DFT results

* non-crystalline InGaZnO₄, O atom (bonded to 2 Ga and 1 Zn; 3.30 Å from the defect) at interstitial H (charge +1; as a hydroxyl; nearest metals Zn at 2.2 Å, Zn at 2.4 Å, In at 2.5 Å, Ga at 2.7 Å and Ga at 2.8 Å): HSE06 on r2SCAN geometries (remark: such values missed their lab check; a learned potential made the glass) ¹⁷O quadrupole coupling constant (C_Q) 6.39 MHz